First-principles data

* Cs2AgIrCl6 [Fm-3m]: SevenNet-l3i5 (machine-learned potential) longitudinal sound velocity vl (polycrystalline) 2.987 km s⁻¹, vt (polycrystal) 1.408 km s⁻¹, θD^el 155.7 K
* Pd3Sb [Pm-3m], same cell size and shape as Ni3Sb: PET-OMat-S (machine-learned potential) longitudinal sound velocity vl (polycrystalline) 6.848 km s⁻¹, vt (polycrystal) 2.949 km s⁻¹, θD^el 423.2 K